Calculated properties

formula	case	theory	isotropic ¹⁷O hyperfine coupling a [MHz]	axial ¹⁷O hyperfine coupling b (A∥ = a + 2b) [MHz]	quadrupole coupling eQVzz/h of ¹⁷O [MHz]	net spin on the atom (in its Voronoi cell) [electrons]
baddeleyite-type hafnium oxide	pair made of substitutional S on the O site and substitutional Ta on the Hf site, charge -1, spin 1, on the O site with 3 Hf at a mean 2.08 Å, about C1 symmetry, nucleus: O with 3 Hf at 2.12 to 2.24 Å and 1 Ta at 2.24 Å, 2.24 Å from the atom with the most spin	PBEsol on HSE06 geometries	1.54	-1.84	-1.68	0.069